Simulation summary

We ran LAK on BaPbZr2O6 (Pmm2) (+1.6% uniaxial strain along [001]) and found that its CBM effective mass is 0.71 m_e.